Simulation summary

[MACE-MPA-0 (machine-learned potential)] Ba2CaHf3O9 (space group #123): volume per atom = 14.5 Å³/atom